compound, space group, method, computed band-gap energy [eV], experiment
Si₂N₂H₃Cl₁₃, P1, r2SCAN+rVV10, 2.94, -
PbZnB₂O₅, C2, HSE06, 4.82, -
Ra2PdUO6, I4/m, HSE06, 2.78, -
UCoIrAlSi, P4/nmm, r2SCAN, 0.00, -
Ti₂Co₂Sn, P4/mbm, r2SCAN, 0.00, -
LuPa₂Sc₂Pt₅, P2₁/m, r2SCAN, 0.00, -
C₂N₂S₂, C2, rev-vdW-DF2, 1.74, -
CsFeO(SeO₃), P2₁, PBE, 1.42, -
BaMgZnBi2, P3m1, HSE06, 0.00, -
AuCOCl, Cmcm, HSE06, 3.25, -
Li₄Ni₂GaGe₂, P3m1, r2SCAN, 0.00, -
Gd₃HgB, Pm3̄m, r2SCAN, 0.00, -
Pb3I5Cl, P2/m, PBE, 2.55, -
K₂Se, Pnma, HSE06, 2.96, -
Ag2La2MgTe5, R3m, HSE06, 1.65, -
B1 MgSe, -, DD-RSH-CAM with spin-orbit coupling, 2.96, "MgSe (zinc blende, F-43m): band gap 4.05 eV (300 K)"